atomic Cl adsorbed on hydroxylated rutile SnO2(110), with 4.7 terminal OH and 4.7 bridging OH per nm², adsorbate density 0.78 nm^-2 by r2SCAN+rVV10 => shortest bond from adsorbate Cl to surface O 2.33 Å, shortest hydrogen bond (O-H···Cl, from the surface's H to the acceptor) 1.98 Å
CNH/Ru(10-15) adsorption system by rev-vdW-DF2 (remark: this method missed its lab check) => formation energy (against CH4(g), NH3(g) and H2(g)) 0.30 eV
CCCC/Mo(321) adsorption system by optB88-vdW//rev-vdW-DF2 (remark: the same calculation in rev-vdW-DF2 missed its lab check) => formation energy (against CH4(g) and H2(g)) 4.60 eV
α-cristobalite SiO2(101) with 4.9 single silanols per nm², Si atom (bonded to 2 F, and to O of the surface) of intact adsorbed SiF2, coverage 0.61 per nm² by PBEsol ΔSCF on r2SCAN+rVV10 geometries (remark: its lab check passed, but had no case like this; at best metastable, as a reacted form is lower) => core-level Si 2p3/2 binding energy (from the vacuum level of the adsorbate-free surface, calibrated to one measured line) 108.38 eV, core-level Si 2p3/2 binding-energy shift (relative to the substrate's own line) -0.02 eV
amorphous In-Ga-O with In:Ga = 1:1, In atom (neighbours O at 2.12, 2.13, 2.15, 2.22 and 2.26 Å; H at 1.83 Å; nearest metal Ga at 3.06 Å; 1.83 Å from the defect) at interstitial H (charge -1; as H on metal; nearest metals In at 1.8 Å, Ga at 2.3 Å, Ga at 2.9 Å, In at 3.0 Å and Ga at 3.2 Å) by r2SCAN ΔSCF (remark: not checked against measurements; a learned potential made the glass; usually not the lowest form at this charge; without the cell's charged background, about 0.2 eV higher per unit of positive charge) => core-level In 3d binding-energy shift (relative to its element's mean in the defect-free film) -0.77 eV
H2S adsorbed on bare GaAs(110), coverage 0.74 per nm², intact by RPA+rSE@PBEsol//r2SCAN+rVV10 (remark: this method missed its lab check) => adsorption energy (negative if bound) -0.75 eV
2,2,6,6-tetramethyl-3,5-heptanedione (enol) adsorbed on amorphous HfO2 with 6.7 OH per nm², molecularly adsorbed at 0.42 per nm² by r2SCAN+rVV10 (remark: one small patch, and a learned potential made the glass) => deformation energy of the surface 0.85 eV, deformation energy of the adsorbate 1.22 eV, interaction energy of the deformed adsorbate and surface -3.75 eV, nonlocal dispersion term of the adsorption energy -0.82 eV
gaseous HfCl3(dmp), name: trichloro(3-dimethylaminopropyl)hafnium by binary-encounter-Bethe (BEB) theory on Hartree-Fock orbitals with an ωB97M-V threshold (remark: not checked against measurements; Hartree-Fock's electronic state may differ from DFT's) => total electron-impact ionization cross section at 70 eV 27.2 Å², total electron-impact ionization cross section at 100 eV 26.5 Å², total electron-impact ionization cross section at 200 eV 21.0 Å², total electron-impact ionization cross section at 500 eV 12.3 Å², total electron-impact ionization cross section at 1000 eV 7.42 Å²
zero-bias MIM junction of FE Hf0.5Zr0.5O2(111) (Pca2_1) with Ru(0001) on both sides, 6 cation planes thick, ordered alloy, hcp Ru strained to fit the film, abrupt single-domain model, polarization counted from cubic fluorite, polarized from bottom to top, with one added H atom just above cation plane 1 from the bottom (by its place in the cubic fluorite), one per 45 Å², neutral cell by LDA on r2SCAN+rVV10 geometries (remark: not checked against measurements) => formation energy of the added H (relative to H2 at 0 K, uncorrected) 0.25 eV
HfO2 on InGaZn4O7 (both amorphous), Ga atom (bonded to 4 O at 1.82 to 1.92 Å; 7.0 Å into the amorphous InGaZn4O7 from the interface) in a stack by HSE06 ΔSCF (remark: atoms' shifts narrowly missed their lab check; one small model of the interface) => core-level Ga 2p binding-energy shift (relative to the mean line inside the amorphous InGaZn4O7) -0.05 eV
amorphous In-Zn oxide (In:Zn = 2:1), O atom (bonded to 3 In and 1 Zn; 3.64 Å from the defect) at interstitial H (charge -1; as a hydroxyl; nearest metals Zn at 2.6 Å, In at 2.7 Å, In at 2.8 Å, Zn at 2.9 Å and In at 3.1 Å) by LAK on r2SCAN geometries (remark: such values missed their lab check; a learned potential made the glass; it may ionize in a larger cell; metals trap two of the electrons, and in HSE06 such forms are almost never as stable as charge +1; the sign means little, as η is near 1) => quadrupole coupling C_Q of ¹⁷O -2.17 MHz
gas-phase reaction ZrCl4 + HF → ZrFCl3 + HCl by PBE0-D3(BJ) (remark: not checked against measurements) => reaction enthalpy at 298 K -18.1 kJ/mol, reaction entropy at 298 K and 1 bar 15 J/(mol K)
gas-phase conversion of SiH3I to Si2H6 via silylation by SiH4 with release of HI by ωB97M-V//ωB97X-D3(BJ) (remark: not checked against measurements) => activation enthalpy at 298 K (from separated reactants, singlet path) 218.7 kJ/mol
uncovered (111) face of CoSi2 with a terminal silicon–cobalt–silicon trilayer, surface Co atom (bonded to 7 Si, and to S of the adsorbate; 0.5 Å below the adsorbate-free surface's top heavy atom) beside intact adsorbed thiophene, 0.91 nm⁻² coverage by PBEsol ΔSCF on r2SCAN+rVV10 geometries (remark: its lab check passed, but had no case like this) => core-level Co 2p3/2 binding-energy shift (relative to the substrate's own line) -0.05 eV
amorphous InGaZnO4 of low density (4.75 g/cm³), O atom (bonded to 3 Ga at 1.89 to 1.92 Å), defect-free, quenched sample 8 by LAK on r2SCAN geometries (remark: such values missed their lab check; a learned potential made the glass) => quadrupole coupling C_Q of ¹⁷O 6.01 MHz
loss of one O atom from adsorbed POF3 to the Rh(111) surface, leaving PF3* and O* by rev-vdW-DF2 => O-P distance in the transition state (breaking bond) 2.14 Å, magnitude of the transition state's imaginary frequency (rigid slab) 200 cm-1, net Bader charge on the adsorbate in the transition state -0.62 e, zero-point correction to the forward barrier -0.02 eV